Computed values

Formula & Symmetry & System & Method & Remark & Result \\
\hline
Au4Al & I4/m & (101) surface, 11.6 Å film & HSE & doubtful: it includes the strain energy of another functional's geometry & γ_surf 1.1 J/m2 \\
Os2TaMg & No. 123 & - & PET-MAD-S 1.6 (machine-learned potential) & - & shear modulus (VRH average) 100.8 GPa; Hill-averaged Young's modulus 252.8 GPa; C11 353.4 GPa; C12 124.4 GPa; C13 91.62 GPa; C33 251.0 GPa \\
GaZn2 & No. 139 & In_Ga, 1 of 9 replaced & r²SCAN & - & N(E) within ~0.4 eV of EF 0.236 states/eV per atom \\
PtSrBaO3 & No. 12 & Cl_O (site 2 of 3), 1 of 18 replaced & HSE & - & substitutional energy 2.1 eV \\
Pt2W & No. 63 & (0 0 1) slab, t_film = 6.8 Å & WC & - & N(E) within ~0.2 eV of EF 0.587 states/eV per atom \\
Mo2Ta2CN & No. 164 & (10-10) slab, t_film = 13.4 Å & GGA-PBEsol & - & N(E) within ~0.2 eV of EF 0.688 states/eV per atom \\
Zn3Zr12Hf & No. 123 & Zr_Zn (q = 0) (site 1 of 2), 32-atom host supercell, chemical potentials taken from the elemental phases & r²SCAN & - & formation energy E_f 1.5 eV \\
LiYbPb & - & (11-20) film, about 10 Å thick & GGA-PBEsol & - & lattice constant a 8.386 Å; lattice parameter b 10.62 Å; avg. NN distance rNN 2.898 Å; thickness t measured between outermost atomic centres 7.913 Å \\
strontium arsenide & No. 164 & - & r²SCAN & doubtful: it relaxed to a cell whose proportions differ from the given one's by over 8% & C13 30.39 GPa; C33 21.28 GPa; C44 30.07 GPa; Voigt-Reuss-Hill Poisson ratio ν_VRH 0.293; longitudinal acoustic velocity (polycrystalline average) 3.156 km/s; transverse acoustic velocity vT in polycrystalline form 1.706 km/s \\
Al2B4As3PSb2 & No. 8 & - & GGA-PBEsol & - & ΔHf 0.1 eV per atom \\
Ga12ZrSc3 & No. 123 & Nb_Sc (site 2 of 2), 1 of 6 replaced & SevenNet-l3i5 (machine-learned potential) & - & substitutional energy 1.1 eV \\
RuRb2Cl4Br2 & No. 139 & - & PBEsol+SOC & - & N(E) within ~0.4 eV of EF 0.444 states/eV per atom; maximum site-projected spin moment 1.364 μ_B; highest atom-resolved orbital moment mL in absolute value 0.205 μ_B \\
RbCrS2O8 & P-3 & Se substituting for S, 1 in 6 & HSE & - & calculated largest spacing between adjacent energy levels near the Fermi level 4.885 eV; calculated energy gap between occupied and unoccupied states 4.885 eV; total spin magnetic moment of the cell 9 μ_B; maximum site-projected spin moment 2.598 μ_B \\
barium zinc oxysulfide & No. 156 & N_O, 1 of 9 replaced & SevenNet-l3i5 (machine-learned potential) & - & substitutional energy 4.9 eV \\
NiPd3Si4 & No. 6 & Zn_Si (site 2 of 4), 1 of 16 replaced & MACE-MPA-0 (machine-learned potential) & - & substitutional energy 0.2 eV \\
As2O3 & P21 & sheet, 1 layer & rVV10 & - & valence band maximum below the vacuum level 6.2 eV \\